HfO2 (Pca21), La on Hf's site next to Zr on Hf's site by HSE (remark: the host may rearrange around La_Hf–Zr_Hf(+2); the host may rearrange around La_Hf(+2)) -> association energy for Fermi level at the host's own trapped hole's level (isolated defects minus complex) 0.01 eV